NdBe13 (Fm-3c): theory against experiment

### Density
| source | value | notes |
|---|---|---|
| r²SCAN | 3.17 g/cm³ | calculated |
| measured | 3.126 g/cm³ | X-ray density |